r2SCAN predicts that Cd5(BO3)3Cl (Cm, No. 8) has a high-frequency dielectric constant ε∞ of 3.58, a phonon contribution to the static permittivity of 10.4, a refraction index of 1.89, a birefringence of 0.088, a below-gap reflectance of 0.095 and an electronic polarizability of 25.0 Å³ per formula unit.

r²SCAN+rVV10 predicts that In3Se2 (R-3m, No. 166) has a theoretical energy band gap of 0.00 eV.

HSE06+SOC predicts that holes in the valence band of YGaI (P-3m1, No. 164) has a Seebeck coefficient at 300 K and a carrier concentration of 1e+18 cm⁻³ of -62 μV/K, a Seebeck coefficient at 300 K and a carrier concentration of 1e+19 cm⁻³ of -62 μV/K, a Seebeck coefficient at 300 K and a carrier concentration of 1e+20 cm⁻³ of -58 μV/K and a Seebeck coefficient at 300 K and a carrier concentration of 1e+21 cm⁻³ of 20 μV/K.

HSE06 predicts that Gd3Si2O6Cl5 (C2/m, No. 12) has a high-frequency dielectric constant ε∞ of 2.97, a refraction index of 1.72, a birefringence of 0.050, a below-gap reflectance of 0.070 and an electronic polarizability of 30.3 Å³ per formula unit.